First-principles data

Ca2MnO6W (#14), at 600 K by r2SCAN+U → phonon frequency below which 50% of the heat is carried for a grain size of 100 nm 73 cm⁻¹, phonon frequency below which 90% of the heat is carried for a grain size of 100 nm 271 cm⁻¹
B2 CoFe by r2SCAN → directionally averaged linear thermal expansion coefficient α_L at 100 K 3.7 10⁻⁶/K, directionally averaged linear thermal expansion coefficient α_L at 200 K 7.0 10⁻⁶/K, directionally averaged linear thermal expansion coefficient α_L at room temperature 8.0 10⁻⁶/K, directionally averaged linear thermal expansion coefficient α_L at 400 K 8.4 10⁻⁶/K, directionally averaged linear thermal expansion coefficient α_L at 500 K 8.5 10⁻⁶/K, directionally averaged linear thermal expansion coefficient α_L at 700 K 8.6 10⁻⁶/K